Computed values

At the DFT-r2SCAN level, orthorhombic FrPdS2 in Cmcm shows an electronic density of states near the Fermi level (within about 0.2 eV) of 0.727 states/eV per atom.
At the HSEsol level, trigonal Bi3Sb2Se in P-3m1 shows an electronic density of states near the Fermi level (within about 0.2 eV) of 0.545 states/eV per atom.
According to DFT-r2SCAN, TaVGe in Fmmm has an electronic density of states near the Fermi level (within about 0.2 eV) of 0.760 states/eV per atom, an intraband plasma frequency ωp (isotropic average) of 3.498 eV and a directionally averaged resistivity–mean free path product of 13.22 10⁻¹⁶ Ω m².
According to WC, rhombohedral ZnSc2O in R3m (on the lattice of MgSc2O) has an electronic density of states near the Fermi level (within about 0.2 eV) of 0.848 states/eV per atom and an average Fermi velocity of 2.274 10⁵ m/s.